Calculated properties

Au₂Se₄SiSr (010) surface [I222, orthorhombic], 19.3 Å film by DFT-r2SCAN => surface energy σ 0.4 J/m²
Ag₂Al₃Sr [P6/mmm, hexagonal], gold substituting for silver (Au_Ag), 1 in 12 by HSEsol => mean density of states in a window of roughly ±0.4 eV centred on E_F 0.228 states/eV per atom
S₂SeTeW₂ [Imm2, orthorhombic] by HSE06+D3(BJ) => calculated band-gap energy 0.6 eV
NiSi2 [I4/mmm], neutral Ni vacancy, under -0.75% of biaxial strain in the (001) plane, 24-atom cell, Ni-rich by PET-OMat-S (machine-learned potential) => ΔE_f 2.3 eV